First-principles data

According to DFT (PBEsol), Nb2SnC MAX phase (remark: not checked against measurements) has a total Fermi surface area, summed over both spins of 27.6 Å⁻², a Fermi velocity averaged over the Fermi surface of 6.93 ×10⁵ m/s and a g(EF), electronic density of states per atom at the Fermi level of 0.422 states/(eV atom).
According to LAK, cubic PtIn2 in Fm-3m (remark: not checked against measurements) has a total Fermi surface area, summed over both spins of 31.9 Å⁻², a Fermi velocity averaged over the Fermi surface of 12.4 ×10⁵ m/s and a g(EF), electronic density of states per atom at the Fermi level of 0.364 states/(eV atom).
At the r2SCAN + SOC level, gamma2′-AuCd (remark: not checked against measurements) shows a total Fermi surface area, summed over both spins of 32.4 Å⁻², a Fermi velocity averaged over the Fermi surface of 14.7 ×10⁵ m/s and a g(EF), electronic density of states per atom at the Fermi level of 0.263 states/(eV atom).
At the r2SCAN + SOC level, FeSi-type PdAl (remark: not checked against measurements) shows a total Fermi surface area, summed over both spins of 16.4 Å⁻², a Fermi velocity averaged over the Fermi surface of 6.61 ×10⁵ m/s and a g(EF), electronic density of states per atom at the Fermi level of 0.245 states/(eV atom).
According to DFT (PBEsol), hexagonal LuOs2 in P63/mmc (remark: not checked against measurements) has a total Fermi surface area, summed over both spins of 30.0 Å⁻², a Fermi velocity averaged over the Fermi surface of 3.51 ×10⁵ m/s and a g(EF), electronic density of states per atom at the Fermi level of 1.01 states/(eV atom).
According to LAK, YIr2Si2 in I4/mmm (remark: not checked against measurements) has a total Fermi surface area, summed over both spins of 17.8 Å⁻², a Fermi velocity averaged over the Fermi surface of 7.09 ×10⁵ m/s and a g(EF), electronic density of states per atom at the Fermi level of 0.358 states/(eV atom).
At the HSE06 hybrid DFT level, orthorhombic CaAg in Cmcm (remark: not checked against measurements) shows a total Fermi surface area, summed over both spins of 22.4 Å⁻², a Fermi velocity averaged over the Fermi surface of 8.52 ×10⁵ m/s and a g(EF), electronic density of states per atom at the Fermi level of 0.514 states/(eV atom).
At the r2SCAN + SOC level, α′-Ag3In (remark: not checked against measurements) shows a total Fermi surface area, summed over both spins of 33.3 Å⁻², a Fermi velocity averaged over the Fermi surface of 13.7 ×10⁵ m/s and a g(EF), electronic density of states per atom at the Fermi level of 0.290 states/(eV atom).
According to TASK, AgCd in Pm-3m (remark: not checked against measurements; the lattice has imaginary phonons at 295 K in one or more functionals) has a total Fermi surface area, summed over both spins of 33.9 Å⁻², a Fermi velocity averaged over the Fermi surface of 17.2 ×10⁵ m/s and a g(EF), electronic density of states per atom at the Fermi level of 0.231 states/(eV atom).
According to TASK, bcc Mg (remark: not checked against measurements; the lattice has imaginary phonons at 295 K in one or more functionals) has a total Fermi surface area, summed over both spins of 27.1 Å⁻², a Fermi velocity averaged over the Fermi surface of 12.5 ×10⁵ m/s and a g(EF), electronic density of states per atom at the Fermi level of 0.326 states/(eV atom).
At the DFT (PBEsol) level, hexagonal Li5Ni3N3 in P-62m (remark: not checked against measurements) shows a total Fermi surface area, summed over both spins of 26.9 Å⁻², a Fermi velocity averaged over the Fermi surface of 5.86 ×10⁵ m/s and a g(EF), electronic density of states per atom at the Fermi level of 0.318 states/(eV atom).
At the LAK level, L12 Al3Sc (remark: not checked against measurements) shows a total Fermi surface area, summed over both spins of 23.2 Å⁻², a Fermi velocity averaged over the Fermi surface of 9.75 ×10⁵ m/s and a g(EF), electronic density of states per atom at the Fermi level of 0.283 states/(eV atom).
According to r2SCAN + SOC, L21 ScCu2In (remark: not checked against measurements) has a total Fermi surface area, summed over both spins of 22.5 Å⁻², a Fermi velocity averaged over the Fermi surface of 6.81 ×10⁵ m/s and a g(EF), electronic density of states per atom at the Fermi level of 0.375 states/(eV atom).
According to HSE06 hybrid DFT, cubic Li2RhAl in F-43m (remark: not checked against measurements) has a total Fermi surface area, summed over both spins of 32.2 Å⁻², a Fermi velocity averaged over the Fermi surface of 10.1 ×10⁵ m/s and a g(EF), electronic density of states per atom at the Fermi level of 0.270 states/(eV atom).
According to TASK, fully lithiated graphite (LiC6) (remark: not checked against measurements) has a total Fermi surface area, summed over both spins of 24.5 Å⁻², a Fermi velocity averaged over the Fermi surface of 9.40 ×10⁵ m/s and a g(EF), electronic density of states per atom at the Fermi level of 0.150 states/(eV atom).
According to r2SCAN + SOC, cubic NbRh3 in Pm-3m (remark: not checked against measurements) has a total Fermi surface area, summed over both spins of 32.1 Å⁻², a Fermi velocity averaged over the Fermi surface of 6.36 ×10⁵ m/s and a g(EF), electronic density of states per atom at the Fermi level of 0.500 states/(eV atom).